Relaxed structures from a DFT study of these cases:
- Ti on Si's site with added H near the interface of HfO2/SiO2 on Si0.75Ge0.25(001) strained to Si
- Ti on Si's site near the interface of HfO2/SiO2 on Si0.75Ge0.25(001) strained to Si

They can include metastable forms and reference structures, such as a clean host or a free molecule. Learned potentials proposed many of the starting structures, and made any amorphous part.

A periodic cell (Ge22H5Hf33O130Si99Ti, net moment 1 μB), relaxed in r2SCAN:
290
Lattice="10.8885 0 0 0 10.8885 0 1.0626 -0.3853 38.1647" pbc="T T T"
O 2.842 2.777 0.07
O 8.312 8.146 0.119
Si 4.048 3.874 0.214
Si 9.477 9.282 0.193
Si 1.595 1.759 0.323
Si 2.002 7.07 0.288
Si 4.073 9.4 0.27
Si 7.207 6.991 0.397
Si 7.505 1.814 0.478
Si 9.146 3.583 0.476
Ge 2.831 0.068 1.533
Si 0.247 8.151 1.488
Si 8.519 0.064 1.624
Si 5.679 2.787 1.593
Si 3.074 5.518 1.629
Ge 5.59 8.193 1.623
Ge 8.307 5.401 1.726
Ge 0.069 2.767 1.758
Si 4.3 1.39 2.925
Si 9.813 6.803 2.95
Ge 1.562 4.224 2.986
Si 1.522 9.532 2.959
Ge 7.023 9.63 2.956
Si 6.915 4.101 3.121
Si 4.338 6.817 3.1
Si 9.768 1.304 3.165
Ge 2.937 2.749 4.345
Ge 8.407 8.175 4.331
Si 5.619 0.059 4.36
Si 8.344 2.724 4.413
Si 0.209 5.522 4.422
Si 2.913 8.209 4.358
Si 0.261 -0.035 4.458
Si 5.651 5.48 4.502
Si 6.979 1.382 5.749
Si 4.288 9.564 5.744
Si 1.593 1.378 5.786
Si 4.258 4.117 5.778
Si 9.738 4.108 5.754
Si 7.045 6.844 5.798
Si 1.571 6.865 5.752
Si 9.745 9.53 5.764
Ge 8.364 0.015 7.129
Si 2.972 0.052 7.147
Si 0.213 2.747 7.133
Ge 5.609 2.729 7.141
Si 8.418 5.49 7.139
Si 5.66 8.209 7.133
Ge 2.908 5.492 7.165
Ge 11.072 8.16 7.167
Si 9.75 1.39 8.509
Si 1.537 4.106 8.54
Ge 7.005 4.153 8.505
Si 4.325 6.848 8.527
Si 7.004 9.543 8.536
Ge 1.581 9.578 8.534
Si 4.289 1.371 8.577
Si 9.728 6.799 8.587
Si 5.696 0.029 9.92
Si 11.071 0.039 9.906
Ge 8.353 2.719 9.91
Si 2.954 2.804 9.895
Si 5.638 5.488 9.924
Si 8.346 8.18 9.915
Si 11.094 5.448 9.952
Ge 2.968 8.187 9.96
Si 1.58 1.413 11.174
Si 4.367 4.087 11.29
Si 9.677 4.125 11.285
Si 1.584 6.791 11.327
Si 6.981 6.845 11.292
Si 9.737 9.514 11.287
Si 4.368 9.588 11.293
Si 6.943 1.443 11.362
Ge 3.01 0.144 12.568
H 7.513 2.74 12.641
Ge 11.026 2.665 12.555
Si 8.353 -0.103 12.747
Si 3.027 5.472 12.669
Ge 8.321 5.495 12.715
Ge 5.648 8.188 12.749
Si 11.112 8.179 12.698
Ti 6.811 1.696 13.787
Ge 1.584 4.056 13.877
Si 1.649 9.616 13.886
Si 9.716 1.294 14.059
Si 6.937 4.128 14.149
Si 9.74 6.858 14.094
Si 4.326 1.332 14.199
Si 4.227 6.862 14.185
Ge 6.995 9.518 14.37
Si 10.962 5.225 15.228
Si 0.516 0.172 15.328
Si 2.623 2.485 15.265
Si 8.711 3.033 15.366
Si 3.203 8.68 15.368
Si 5.854 5.767 15.488
Si 4.949 10.35 15.486
Si 8.255 7.852 15.654
O 1.478 1.419 15.766
O 9.899 4.073 15.814
O 7.03 6.818 15.93
H 0.827 5.834 16.345
O 3.028 3.317 16.601
O 8.187 2.234 16.697
O 11.174 10.227 16.727
O 2.413 8.571 16.838
O 5.108 5.424 16.901
H 5.29 10.648 16.909
O 8.901 8.096 17.148
Si 1.257 9.341 17.702
Si 2.579 3.384 18.149
O 6.466 3.562 18.084
Si 7.853 2.736 18.204
O 10.022 5.916 18.168
O 1.059 3.983 18.276
Si 5.3 4.663 18.302
Si 9.769 7.503 18.392
O 11.194 8.263 18.444
O 9.22 3.482 18.697
O 2.675 1.901 18.761
O 3.816 4.22 18.817
Si 10.497 4.507 18.838
O 1.981 10.256 18.825
O 7.445 1.499 19.134
O 5.932 5.591 19.472
Si 2.062 0.742 19.686
O 8.971 7.725 19.815
O 11.441 1.245 20.044
O 6.653 10.068 20.147
Si 7.519 0.541 20.422
O 10.717 4.771 20.407
O 9.113 0.246 20.61
O 2.917 0.555 21.04
Si 6.376 5.188 20.98
Si 10.381 1.02 21.217
O 7.819 4.525 21.242
Si 9.178 7.985 21.407
Hf 5.986 8.794 21.478
O 5.274 4.15 21.602
O 6.376 6.657 21.689
O 7.06 1.21 21.81
O 3.238 5.747 21.827
O 10.353 8.945 21.754
Hf 9.701 4.457 22.004
O 4.137 8.22 22.046
O 10.026 2.411 22.054
O 7.841 8.573 22.233
O 2.841 3.129 22.326
O 9.305 6.576 22.261
O 1.538 7.688 22.313
Si 3.876 4.354 22.354
O 11.034 0.272 22.5
Si 3.001 7.174 22.534
O 5.377 10.27 22.74
Hf 3.137 1.022 22.95
O 11.279 4.804 23.314
Hf 0.682 9.224 23.29
Hf 7.567 6.633 23.512
O 2.573 9.944 23.453
Hf 6.567 0.84 23.698
O 4.891 1.948 23.746
O 1.58 1.802 23.896
O 3.826 4.588 24.012
O 6.457 4.998 23.982
Hf 10.425 1.528 24.12
O 8.847 4.856 24.119
O 8.399 1.974 24.164
O 3.333 7.196 24.209
O 5.864 7.607 24.214
Hf 1.833 3.817 24.337
Hf 4.425 9.184 24.291
O 11.452 7.818 24.823
Hf 10.418 6.024 24.899
O 10.622 10.591 24.895
O 8.722 7.448 24.958
Hf 5.025 5.91 25.147
O 6.209 10.138 25.053
O 3.705 0.324 25.218
Hf 7.49 3.596 25.175
O 10.988 3.06 25.42
O 1.368 5.469 25.631
O 6.571 1.661 25.706
Hf 4.53 2.187 25.882
O 2.705 2.998 26.061
O 5.574 3.999 26.092
Hf 2.144 7.306 26.173
O 3.703 8.761 26.193
O 6.691 6.257 26.482
O 3.747 6.011 26.67
O 8.59 9.76 26.687
O 9.779 5.983 26.773
Hf 6.805 -0.257 26.919
O 1.443 0.763 27.007
Hf 8.285 7.576 26.951
O 1.268 9.107 27.029
Hf 10.509 10.408 26.951
O 7.985 3.745 27.066
Hf 3.007 10.462 27.066
O 9.912 1.441 27.192
Hf 0.927 2.702 27.319
O 4.681 0.876 27.511
O 6.481 8.801 27.715
Hf 6.498 4.903 28.053
O 1.934 6.892 28.232
O 9.96 7.934 28.183
O 7.255 1.121 28.35
O 10.378 3.9 28.361
Hf 8.865 2.482 28.537
O 2.229 3.778 28.478
O 4.893 3.655 28.613
Hf 3.367 5.458 28.654
O 8.011 6.16 28.709
Hf 9.943 5.841 28.913
O 5.213 6.374 29.007
O 2.758 9.709 29.026
O 10.607 10.322 29.033
Hf 0.822 8.499 29.137
Hf 5.587 1.868 29.362
O 0.912 1.854 29.503
Hf 5.753 8.314 29.547
O 7.287 3.457 29.561
O 5.399 10.47 29.816
O 3.717 1.494 30.052
O 11.058 6.923 30.272
O 9.267 1.869 30.431
Hf 2.345 2.955 30.358
O 2.893 5.098 30.539
O 7.371 8.191 30.522
Hf 10.888 0.477 30.743
Hf 3.596 10.349 30.677
O 9.525 4.656 30.889
O 4.389 8.455 31.043
O 0.906 9.349 31.044
O 5.838 2.492 31.392
Hf 7.916 3.231 31.551
O 1.935 0.844 31.756
O 1.04 3.674 31.807
Si 10.562 4.491 32.108
Si 7.697 8.391 32.092
O 3.487 3.365 32.227
O 7.059 4.918 32.221
Hf 11.151 7.855 32.297
O 9.867 0.081 32.432
O 2.378 7.198 32.414
O 9.158 7.829 32.358
O 7.448 9.939 32.462
Hf 2.498 5.17 32.615
Si 4.819 2.587 32.667
O 7.79 1.692 32.782
O 11.219 5.799 32.779
O 6.484 7.578 32.906
O 3.198 9.824 32.854
O 4.25 1.102 33.036
Si 8.393 0.232 33.074
Si 2.736 0.462 33.144
O 4.709 5.929 33.092
Hf 4.04 7.937 33.114
O 9.736 3.574 33.204
Si 6.359 5.925 33.238
O 5.431 3.309 33.996
O 11.187 8.713 34.084
O 1.911 0.769 34.461
O 2.424 5.177 34.577
O 8.245 0.049 34.697
O 7.172 5.826 34.651
Si 9.962 3.422 34.867
O 3.4 7.592 34.969
O 11.491 2.875 35.198
O 8.772 2.493 35.406
O 9.623 4.902 35.407
O 9.246 7.459 35.387
O 3.473 2.535 35.471
Si 5.101 2.789 35.523
Si 10.745 8.128 35.514
Si 1.941 1.955 35.578
Si 8.476 6.05 35.606
Si 2.423 6.43 35.596
Si 7.789 1.226 35.705
O 6.177 1.554 35.66
O 11.805 6.961 35.875
O 5.437 3.789 36.769
O 10.808 9.207 36.759
O 1.847 1.269 37.042
O 2.836 5.86 37.064
O 7.864 5.978 37.109
O 8.115 0.762 37.208
H 5.789 9.587 37.228
H 10.711 3.637 37.325
O 4.022 7.916 37.958

A periodic cell (Ge22H5Hf33O130Si99Ti, net moment 1 μB), relaxed in r2SCAN:
290
Lattice="10.8885 0 0 0 10.8885 0 1.0626 -0.3853 38.1647" pbc="T T T"
O 2.812 2.792 0.068
O 8.283 8.164 0.114
Si 4.022 3.886 0.216
Si 9.451 9.297 0.192
Si 1.566 1.774 0.323
Si 1.971 7.085 0.292
Si 4.036 9.421 0.274
Si 7.179 7.008 0.394
Si 7.469 1.836 0.486
Si 9.11 3.604 0.481
Ge 2.796 0.086 1.542
Si 0.213 8.165 1.495
Si 8.483 0.081 1.617
Si 5.642 2.808 1.611
Si 3.048 5.532 1.627
Ge 5.559 8.211 1.616
Ge 8.272 5.421 1.733
Ge 10.925 2.783 1.754
Si 4.254 1.411 2.94
Ge 1.53 4.241 2.981
Si 9.775 6.823 2.96
Si 1.484 9.551 2.966
Ge 6.987 9.653 2.952
Si 6.878 4.131 3.135
Si 4.307 6.834 3.096
Si 9.725 1.323 3.158
Ge 8.368 8.206 4.336
Si 5.583 0.077 4.362
Si 8.306 2.742 4.414
Ge 2.883 2.766 4.362
Si 0.178 5.534 4.418
Si 2.881 8.221 4.353
Si 0.207 -0.017 4.457
Si 5.619 5.52 4.52
Si 1.537 6.88 5.746
Si 4.253 9.575 5.74
Si 1.511 1.397 5.799
Si 6.943 1.398 5.752
Si 4.224 4.137 5.775
Si 9.706 4.122 5.751
Si 7.009 6.902 5.822
Si 9.705 9.55 5.781
Si 2.901 0.048 7.109
Ge 8.32 0.035 7.149
Ge 5.579 2.753 7.136
Si 8.407 5.532 7.114
Si 11.011 2.75 7.179
Ge 2.87 5.508 7.155
Ge 11.042 8.173 7.169
Si 5.63 8.276 7.183
Si 4.208 1.369 8.507
Si 1.481 4.129 8.524
Ge 7.007 4.198 8.461
Si 4.281 6.874 8.515
Ge 1.538 9.592 8.544
Si 9.629 1.411 8.595
Si 9.698 6.823 8.596
Si 6.959 9.639 8.623
Si 2.899 2.795 9.825
Si 11.013 0.035 9.919
Si 5.612 5.502 9.859
Si 8.317 8.2 9.935
Si 5.613 0.189 9.971
Ge 8.166 2.741 10.002
Si 11.068 5.455 9.959
Ge 2.945 8.195 9.965
Si 1.561 1.401 11.143
Si 4.544 3.865 11.15
Si 9.663 4.087 11.265
Si 1.656 6.705 11.335
Si 6.956 6.819 11.277
Si 9.746 9.473 11.326
Si 4.372 9.597 11.279
Si 6.331 1.951 11.45
Ge 2.968 0.107 12.538
Ge 11.046 2.658 12.547
Si 3.176 5.325 12.621
Si 8.383 -0.084 12.746
Ge 8.329 5.462 12.68
Si 11.149 8.092 12.703
Ge 5.69 8.208 12.745
H 6.073 3.185 13.836
Ti 6.871 1.398 13.925
Ge 1.641 4.023 13.858
Si 1.65 9.569 13.882
Si 4.355 1.321 14.072
Si 9.806 1.25 14.079
Si 4.28 6.835 14.146
Si 9.752 6.793 14.11
Si 7.131 4.199 14.352
Ge 7.076 9.491 14.398
Si 2.687 2.447 15.246
Si 11.028 5.188 15.231
Si 0.582 0.139 15.344
Si 3.252 8.676 15.329
Si 8.843 2.957 15.38
Si 5.027 10.357 15.434
Si 5.87 5.807 15.531
Si 8.297 7.827 15.681
O 1.6 1.339 15.779
O 10.018 4.005 15.855
O 7.064 6.813 16.008
H 0.898 5.835 16.324
O 3.087 3.282 16.586
O 8.225 2.151 16.675
O 11.223 10.203 16.745
O 2.499 8.591 16.821
O 5.099 5.434 16.916
H 5.29 10.71 16.862
O 8.977 8.088 17.152
Si 1.323 9.316 17.702
O 6.489 3.533 17.998
Si 2.616 3.343 18.131
O 10.069 5.884 18.148
Si 7.87 2.7 18.169
O 1.093 3.941 18.255
Si 5.326 4.627 18.29
Si 9.841 7.472 18.387
O 11.28 8.207 18.427
O 2.707 1.863 18.746
O 9.235 3.456 18.654
O 3.849 4.175 18.814
Si 10.526 4.466 18.81
O 2.025 10.221 18.846
O 7.444 1.497 19.134
O 5.982 5.527 19.463
Si 2.097 0.718 19.69
O 9.039 7.699 19.805
O 0.587 1.225 20.044
O 6.678 10.056 20.145
Si 7.54 0.532 20.418
O 10.733 4.72 20.382
O 9.137 0.247 20.592
O 2.95 0.548 21.046
Si 6.401 5.159 20.985
Si 10.407 1.008 21.212
O 7.843 4.503 21.261
Si 9.214 7.968 21.398
Hf 6.008 8.782 21.476
O 5.292 4.131 21.608
O 6.393 6.638 21.673
O 7.086 1.196 21.81
O 3.261 5.737 21.825
O 10.377 8.941 21.752
Hf 9.733 4.443 21.997
O 4.156 8.211 22.033
O 10.051 2.397 22.051
O 7.869 8.548 22.214
O 2.856 3.122 22.331
O 9.34 6.561 22.255
O 1.557 7.677 22.311
Si 3.894 4.344 22.358
O 11.055 0.262 22.499
Si 3.022 7.167 22.529
O 5.406 10.257 22.739
Hf 3.156 1.017 22.957
O 11.302 4.797 23.31
Hf 0.704 9.216 23.289
Hf 7.591 6.619 23.498
O 2.595 9.934 23.452
Hf 6.587 0.834 23.699
O 4.912 1.942 23.744
O 1.596 1.795 23.9
O 3.844 4.581 24.014
O 6.476 4.993 23.98
Hf 10.442 1.521 24.118
O 8.868 4.846 24.116
O 8.416 1.967 24.162
O 3.356 7.191 24.204
O 5.887 7.601 24.198
Hf 1.851 3.81 24.341
Hf 4.447 9.177 24.289
O 11.469 7.811 24.822
Hf 10.435 6.017 24.897
O 8.735 7.439 24.95
O 10.638 10.584 24.894
Hf 5.044 5.909 25.144
O 6.222 10.134 25.056
O 3.719 0.325 25.214
Hf 7.509 3.591 25.173
O 11.002 3.056 25.418
O 1.384 5.464 25.631
O 6.588 1.657 25.706
Hf 4.547 2.186 25.881
O 2.721 2.993 26.063
O 5.592 3.997 26.089
Hf 2.161 7.302 26.172
O 3.718 8.759 26.19
O 6.701 6.26 26.481
O 3.764 6.009 26.667
O 8.601 9.756 26.682
O 9.792 5.981 26.769
Hf 6.819 -0.258 26.922
Hf 8.299 7.574 26.945
O 1.453 0.76 27.005
O 1.282 9.106 27.026
Hf 10.521 10.405 26.95
O 7.998 3.746 27.065
Hf 3.019 10.461 27.061
O 9.921 1.438 27.192
Hf 0.937 2.699 27.32
O 4.692 0.876 27.509
O 6.491 8.803 27.716
Hf 6.51 4.903 28.05
O 1.948 6.891 28.23
O 9.974 7.934 28.176
O 7.264 1.121 28.353
O 10.389 3.9 28.359
Hf 8.875 2.482 28.537
O 2.238 3.777 28.477
O 4.902 3.657 28.608
Hf 3.38 5.455 28.653
O 8.022 6.162 28.704
Hf 9.954 5.841 28.91
O 5.224 6.375 29.007
O 2.768 9.711 29.023
O 10.616 10.321 29.032
Hf 0.833 8.499 29.136
Hf 5.594 1.869 29.362
O 0.917 1.853 29.5
Hf 5.757 8.316 29.546
O 7.295 3.458 29.558
O 5.405 10.476 29.818
O 3.722 1.499 30.049
O 11.067 6.925 30.269
O 9.274 1.872 30.432
Hf 2.346 2.957 30.358
O 2.897 5.101 30.536
O 7.375 8.197 30.521
Hf 10.891 0.478 30.743
Hf 3.601 10.355 30.676
O 9.528 4.661 30.884
O 4.392 8.46 31.042
O 0.911 9.351 31.043
O 5.839 2.5 31.392
Hf 7.919 3.236 31.551
O 1.937 0.85 31.752
O 1.04 3.679 31.805
Si 10.562 4.497 32.106
Si 7.699 8.393 32.091
O 3.485 3.369 32.225
O 7.058 4.922 32.218
Hf 11.152 7.86 32.298
O 9.869 0.083 32.432
O 2.378 7.204 32.412
O 9.159 7.828 32.355
O 7.452 9.94 32.467
Hf 2.5 5.176 32.614
Si 4.819 2.594 32.666
O 7.791 1.694 32.777
O 11.22 5.804 32.776
O 6.483 7.581 32.902
O 3.199 9.831 32.852
O 4.251 1.109 33.036
Si 8.395 0.236 33.077
Si 2.736 0.469 33.143
O 4.705 5.934 33.087
Hf 4.039 7.943 33.114
O 9.73 3.582 33.199
Si 6.355 5.928 33.235
O 5.423 3.321 33.995
O 11.178 8.723 34.081
O 1.905 0.777 34.455
O 2.42 5.186 34.575
O 7.164 5.83 34.648
O 8.243 0.061 34.7
Si 9.951 3.432 34.864
O 3.396 7.599 34.968
O 11.479 2.882 35.195
O 8.755 2.508 35.398
O 9.616 4.914 35.401
O 9.236 7.469 35.383
O 3.46 2.544 35.466
Si 5.087 2.798 35.522
Si 10.734 8.138 35.512
O 6.161 1.56 35.648
Si 1.929 1.962 35.574
Si 8.467 6.059 35.604
Si 2.415 6.44 35.595
Si 7.774 1.24 35.702
O 11.795 6.972 35.868
O 5.423 3.793 36.771
O 10.793 9.215 36.757
O 1.829 1.276 37.036
O 2.819 5.872 37.066
O 7.852 5.986 37.105
O 8.087 0.789 37.211
H 5.745 9.613 37.23
H 10.665 3.657 37.326
O 3.981 7.939 37.962

A periodic cell (Ge22H5Hf33O130Si99Ti, charge +1), relaxed in r2SCAN:
290
Lattice="10.8885 0 0 0 10.8885 0 1.0626 -0.3853 38.1647" pbc="T T T"
O 2.817 2.801 0.088
O 8.286 8.17 0.134
Si 4.027 3.894 0.203
Si 9.458 9.299 0.182
Si 1.574 1.777 0.315
Si 1.981 7.084 0.28
Si 4.05 9.421 0.265
Si 7.188 7.006 0.386
Si 7.484 1.832 0.474
Si 9.125 3.603 0.474
Ge 2.808 0.089 1.53
Si 0.223 8.167 1.481
Si 8.499 0.082 1.619
Si 5.653 2.813 1.587
Si 3.055 5.535 1.627
Ge 5.568 8.208 1.613
Ge 8.284 5.419 1.724
Ge 10.933 2.78 1.754
Si 4.27 1.42 2.917
Si 9.786 6.826 2.944
Si 1.494 9.553 2.949
Ge 6.998 9.648 2.947
Ge 1.535 4.243 2.976
Si 6.883 4.128 3.115
Si 4.315 6.839 3.094
Si 9.741 1.323 3.162
Si 5.594 0.09 4.341
Ge 2.899 2.767 4.347
Si 2.886 8.232 4.343
Ge 8.382 8.198 4.331
Si 8.306 2.743 4.398
Si 0.177 5.539 4.41
Si 0.231 -0.021 4.455
Si 5.63 5.513 4.505
Si 6.961 1.391 5.742
Si 9.689 4.129 5.731
Si 1.54 6.886 5.729
Si 4.258 9.604 5.715
Si 1.548 1.394 5.793
Si 4.235 4.137 5.764
Si 7.024 6.877 5.812
Si 9.72 9.548 5.771
Ge 8.34 0.032 7.145
Si 2.932 0.054 7.143
Ge 5.588 2.744 7.121
Si 11.004 2.747 7.116
Ge 2.879 5.516 7.135
Si 8.403 5.512 7.149
Si 5.647 8.296 7.112
Ge 11.049 8.169 7.163
Si 4.279 6.949 8.445
Si 4.274 1.375 8.545
Si 1.43 4.145 8.452
Ge 6.999 4.14 8.5
Ge 1.533 9.593 8.547
Si 9.683 1.405 8.565
Si 9.704 6.833 8.605
Si 6.982 9.593 8.584
Si 2.792 2.763 9.731
Si 5.669 5.646 9.77
Si 11.013 0.023 9.935
Si 5.674 0.102 9.976
Ge 8.267 2.715 10.011
Si 11.067 5.456 9.953
Ge 2.948 8.21 9.965
Si 8.342 8.216 9.953
Si 4.171 4.271 10.876
Si 1.56 1.394 11.164
H 5.265 3.17 11.182
Si 9.684 4.108 11.297
Si 1.607 6.759 11.325
Si 6.987 6.838 11.306
Si 4.382 9.583 11.301
Si 9.681 9.554 11.382
Si 6.845 1.462 11.56
Ge 3.004 0.129 12.562
Ge 11.042 2.642 12.556
Si 3.098 5.408 12.729
Ge 8.331 5.457 12.723
Si 11.125 8.148 12.698
Si 8.286 0.013 12.836
Ge 5.692 8.198 12.762
Ti 5.234 3.074 12.987
Ge 1.633 3.965 13.892
Si 1.687 9.563 13.895
Si 9.794 1.275 14.091
Si 9.789 6.795 14.115
Si 4.315 6.85 14.201
Si 4.409 1.163 14.282
Si 7.089 4.044 14.301
Ge 7.077 9.476 14.387
Si 0.561 0.112 15.332
Si 2.681 2.41 15.298
Si 11.032 5.179 15.259
Si 8.841 2.928 15.415
Si 3.249 8.652 15.386
Si 5.909 5.742 15.518
Si 5.088 10.216 15.545
Si 8.317 7.806 15.67
O 1.559 1.329 15.786
O 9.981 4.037 15.85
O 7.093 6.772 15.96
H 0.924 5.82 16.337
O 3.063 3.277 16.606
O 8.277 2.152 16.727
O 11.198 10.169 16.721
O 2.448 8.543 16.836
O 5.126 5.403 16.9
H 5.314 10.623 16.96
O 8.963 8.073 17.148
Si 1.291 9.308 17.717
O 6.521 3.544 18
Si 7.894 2.704 18.21
Si 2.615 3.351 18.167
O 10.071 5.886 18.151
O 1.099 3.96 18.277
Si 5.35 4.624 18.299
Si 9.814 7.467 18.408
O 11.243 8.222 18.454
O 9.253 3.462 18.702
O 2.707 1.868 18.766
O 3.866 4.18 18.81
O 2.016 10.238 18.817
Si 10.534 4.482 18.852
O 7.433 1.507 19.16
O 5.989 5.54 19.462
Si 2.09 0.715 19.703
O 9.003 7.692 19.812
O 0.579 1.217 20.043
O 6.668 10.053 20.149
Si 7.535 0.523 20.434
O 10.75 4.759 20.412
O 9.134 0.24 20.584
O 2.943 0.526 21.05
Si 6.405 5.167 20.99
Si 10.398 1.004 21.216
O 7.846 4.503 21.25
Si 9.203 7.969 21.408
Hf 6.002 8.786 21.495
O 5.293 4.137 21.601
O 6.4 6.645 21.676
O 10.381 8.932 21.734
O 7.091 1.182 21.827
O 3.257 5.73 21.825
O 10.046 2.398 22.044
Hf 9.726 4.442 22.016
O 4.15 8.204 22.023
O 7.867 8.559 22.229
O 2.866 3.11 22.324
O 9.329 6.562 22.261
O 1.554 7.671 22.311
Si 3.895 4.339 22.358
O 11.04 0.255 22.502
Si 3.019 7.161 22.529
O 5.385 10.264 22.749
Hf 3.161 1.008 22.966
O 11.301 4.793 23.316
Hf 0.698 9.207 23.288
Hf 7.588 6.625 23.512
O 2.586 9.927 23.456
Hf 6.585 0.827 23.716
O 4.913 1.942 23.754
O 1.595 1.79 23.895
O 3.843 4.577 24.014
O 6.476 4.993 23.98
Hf 10.44 1.514 24.124
O 8.867 4.844 24.116
O 8.416 1.966 24.167
O 3.353 7.188 24.204
O 5.881 7.604 24.197
Hf 1.851 3.804 24.343
Hf 4.437 9.175 24.3
O 11.468 7.805 24.822
Hf 10.435 6.012 24.905
O 10.636 10.578 24.897
O 8.738 7.438 24.958
Hf 5.041 5.905 25.144
O 6.219 10.127 25.064
O 3.715 0.319 25.214
Hf 7.506 3.588 25.176
O 11.003 3.051 25.42
O 1.384 5.457 25.635
O 6.589 1.652 25.716
Hf 4.546 2.184 25.889
O 2.72 2.988 26.065
O 5.59 3.994 26.087
Hf 2.158 7.297 26.175
O 3.715 8.754 26.197
O 6.7 6.254 26.479
O 3.763 6.005 26.669
O 8.599 9.752 26.688
O 9.791 5.974 26.775
Hf 6.815 -0.266 26.931
O 1.451 0.756 27.009
Hf 8.296 7.57 26.952
O 1.278 9.1 27.028
Hf 10.518 10.401 26.953
O 7.996 3.74 27.067
Hf 3.014 10.457 27.065
O 9.919 1.434 27.193
Hf 0.934 2.695 27.322
O 4.689 0.868 27.513
O 6.494 8.79 27.72
Hf 6.507 4.899 28.05
O 1.943 6.884 28.232
O 9.972 7.927 28.182
O 7.263 1.113 28.359
O 10.387 3.894 28.365
Hf 8.873 2.477 28.538
O 2.238 3.769 28.481
O 4.901 3.646 28.604
Hf 3.376 5.449 28.653
O 8.019 6.156 28.707
Hf 9.951 5.835 28.913
O 5.221 6.365 29.009
O 2.764 9.703 29.024
O 10.614 10.316 29.035
Hf 0.831 8.494 29.136
Hf 5.592 1.863 29.362
O 0.916 1.847 29.506
Hf 5.759 8.306 29.549
O 7.292 3.452 29.56
O 5.402 10.462 29.815
O 3.723 1.49 30.056
O 11.064 6.921 30.276
O 9.27 1.866 30.436
Hf 2.347 2.948 30.36
O 2.898 5.095 30.54
O 7.377 8.19 30.526
Hf 10.89 0.472 30.744
Hf 3.6 10.344 30.675
O 9.526 4.654 30.891
O 4.392 8.45 31.046
O 0.913 9.346 31.045
O 5.841 2.489 31.394
Hf 7.918 3.228 31.549
O 1.938 0.844 31.758
O 1.042 3.674 31.809
Si 10.564 4.492 32.108
Si 7.699 8.391 32.095
O 3.486 3.363 32.23
O 7.06 4.915 32.223
Hf 11.151 7.852 32.291
O 9.869 0.078 32.438
O 2.379 7.198 32.417
O 9.159 7.828 32.368
O 7.448 9.938 32.47
Hf 2.5 5.17 32.611
Si 4.82 2.586 32.665
O 7.793 1.694 32.791
O 11.22 5.798 32.781
O 6.483 7.577 32.907
O 3.203 9.825 32.857
Si 8.395 0.232 33.076
Si 2.739 0.462 33.144
O 4.253 1.105 33.051
O 4.707 5.927 33.094
Hf 4.042 7.938 33.11
O 9.736 3.576 33.207
Si 6.357 5.924 33.234
O 5.427 3.314 33.996
O 11.191 8.712 34.083
O 1.911 0.771 34.462
O 2.417 5.178 34.579
O 8.244 0.053 34.704
O 7.168 5.826 34.651
Si 9.957 3.428 34.864
O 3.402 7.595 34.974
O 11.484 2.879 35.208
O 8.768 2.502 35.417
O 9.621 4.906 35.414
O 9.244 7.464 35.395
O 3.467 2.54 35.483
Si 5.093 2.796 35.517
Si 10.744 8.131 35.508
Si 1.934 1.96 35.57
Si 8.473 6.054 35.599
Si 2.421 6.436 35.589
Si 7.782 1.235 35.7
O 6.17 1.564 35.669
O 11.805 6.973 35.892
O 5.422 3.8 36.768
O 10.794 9.217 36.756
O 1.832 1.277 37.042
O 2.832 5.866 37.066
O 7.857 5.985 37.106
O 8.099 0.774 37.213
H 5.766 9.611 37.226
H 10.699 3.664 37.331
O 3.993 7.941 37.968
